Calculated properties

| compound | symmetry | method | remark | formation energy from the elements [eV per atom] | lab value |
|---|---|---|---|---|---|
| Ti2TaFe | P4/mmm | DFT-PBEsol | - | -0.19 | - |
| Cu6Al | C2/m, monoclinic | DFT-HSE06 | doubtful: it includes the strain energy of another functional's geometry | -0.07 | - |
| Mn4Ca4P4CN3 | I4mm, tetragonal | SevenNet-l3i5 (machine-learned potential) | - | -0.72 | - |
| Ba3SrO4 | Cmmm | MACE-MPA-0 (machine-learned potential) | - | -2.64 | - |
| alpha-cadmium sulfate | Pmn21, orthorhombic | DFT-PBEsol | - | -1.46 | formation enthalpy -926.17 kJ/mol (298 K) |
| ordered Ge1.5Sn0.5C3 | R3m, rhombohedral | vdW-DF2 | - | 0.85 | - |
| AgSrBaAs | F-43m, cubic | PET-MAD-S 1.6 (machine-learned potential) | - | -0.84 | - |
| AuPd2Te6 | P-31c, trigonal | SevenNet-l3i5 (machine-learned potential) | - | -0.26 | - |
| AlFeMn | I4mm, tetragonal | DFT-PBEsol | - | -0.24 | - |
| C16H22Br6F2As2Sn | P-1, triclinic | SevenNet-l3i5+D3(BJ) (machine-learned potential) | - | -0.27 | - |
| Ga2Ag2Ca2Ba | R-3m, rhombohedral | DFT-r2SCAN | - | -0.36 | - |
| BaAg2SbSi | I4mm | PET-OMat-S (machine-learned potential) | - | -0.39 | - |
| Pb3Zn4Te7 | Cm | SevenNet-l3i5 (machine-learned potential) | - | -0.36 | - |
| Sc3Ag3VS8 | R-3m | DFT-r2SCAN | - | -1.31 | - |
| Ba3Mg2Cu2As4 | P-3m1 | DFT (LDA) | - | -0.88 | - |
| CuZnInSe3 | Cm | WC | doubtful: it includes the strain energy of another functional's geometry | -0.49 | - |
| In2CuAu2Pd | P3m1, trigonal | DFT-r2SCAN | doubtful: it includes the strain energy of another functional's geometry | -0.21 | - |
| CoCuLaP2 | I-4m2, tetragonal | DFT-r2SCAN | doubtful: it relaxed to a cell whose proportions differ from the given one's by over 8% | -0.85 | - |
| Cd3Pb2S4Se | R3m, rhombohedral | DFT (LDA) | doubtful: it includes the strain energy of another functional's geometry | -0.53 | - |
| CaSbO3 | R-3 | r2SCAN+D3(BJ) | - | -2.21 | - |
| TaMg3S4 | Cmmm, orthorhombic | r2SCAN-L | doubtful: it includes the strain energy of another functional's geometry | -1.16 | - |
| HfCu2Cs2Se4 | C222, orthorhombic | PET-OMat-S (machine-learned potential) | - | -1.00 | - |
| MnBaSb2 | P4/nmm, tetragonal | DFT-HSE06 | doubtful: it includes the strain energy of another functional's geometry | -0.82 | - |
| RuLaSbO6 | P312, trigonal | DFT (LDA) | doubtful: it includes the strain energy of another functional's geometry | -2.18 | - |